Task: estimate the TM result for plumbic oxide (PbO2) [C2/m, #12].
Answer: density of states within about 0.2 eV of the Fermi energy 0.155 states/eV per atom

Task: estimate the HSEsol result for Al2MoW4 [R-3m].
Answer: mean atomic volume 15.3 Å^3/atom

Q: What does r2SCAN meta-GGA give for the (10-10) surface of Hf6GaBi2 [P-62m] (19.7 Å film)?
A: The density of states within about 0.2 eV of the Fermi energy is 0.667 states/eV per atom.

Q: What does DFT (PBEsol) give for a (11-20)-oriented surface of zinc monoxide (ZnO) [R3m, #160] (4.8 Å thick film)?
A: The ionisation energy is 5.99 eV.
Experimentally, ZnO (P63mc) has an ionisation energy of 7.82 eV (photoemission threshold).

Task: estimate the r²SCAN+D3(BJ) result for Ag2Sb2SeS5 [Cm, #8] (remark: doubtful: it includes the strain energy of another functional's geometry).
Answer: mixing enthalpy with respect to C2/m AgSbSe3 and C2/m AgSbS3 7.961 meV per atom

Q: What does rVV10 give for an atomically thin sheet of LaH2I [R-3m, #166] (2L)?
A: The cleaving energy is 0.32 J/m².

Q: What does HSEsol give for the ZrNi2Sn(10-10) surface [P63/mmc, #194] (7.3 Å thick film)?
A: The calculated band gap is 0.00 eV.
In experiments on bulk ZrNi2Sn (Heusler, Fm-3m), the band gap is 0 eV (a metal, no gap).

Q: What does r2SCAN meta-GGA give for a neutral silicon vacancy (3-fold site) in Si5C3 [I-42m, #121] (supercell of 40 atoms) (remark: doubtful: a label or description may not fit the structure that was computed)?
A: The mean radial displacement of the defect's first coordination shell (positive outward) is -0.050 Å.

Task: estimate the r²SCAN+SOC result for the Ti2NbB4(1 0 0) surface [Immm, #71] (7.6 Å thick film).
Answer: density of states within about 0.2 eV of the Fermi energy 0.472 states/eV per atom

Q: What does WC give for Sc2TaNbO8 [Immm, #71] (remark: doubtful: it includes the strain energy of another functional's geometry)?
A: The formation energy per atom is -3.16 eV/atom.

Q: What does r2SCAN meta-GGA give for GaAlBSb3 [Imm2, #44]?
A: The lattice parameter along the a axis is 4.105 Å, the cell length b is 4.122 Å, the lattice parameter c is 17.92 Å, the ρ_calc is 5.179 g/cm3, the average nearest-neighbor distance is 2.506 Å and the Ga–neighbour distance averaged over the 4 closest atoms is 2.606 Å.

Q: What does r2SCAN meta-GGA give for the TaMo6(10-11) surface [R-3m, #166] (7.6 Å thick film)?
A: The average nearest-neighbor distance is 2.581 Å, the vertical distance between the film's topmost and bottommost nuclei is 6.504 Å and the minimum interatomic distance is 2.462 Å.

Task: estimate the HSE12s result for a sheet of Ge4Se3Te [P21/m] (2 layers).
Answer: ionisation energy 4.89 eV

Task: estimate the MACE-MPA-0 (machine-learned potential) result for a neutral H interstitial in TeO3 [P6322] (48-atom cell, O-rich).
Answer: E_f -1.65 eV

Q: What does DFT-LDA give for HfSnTe2 [P4mm, #99]?
A: The density of states within about 0.4 eV of the Fermi energy is 0.664 states/eV per atom.

Task: estimate the rVV10 result for an atomically thin sheet of Hf3Ti2Se8Te2 [Cm, #8] (thickness 1 layer).
Answer: density of states within about 0.2 eV of the Fermi energy 0.283 states/eV per atom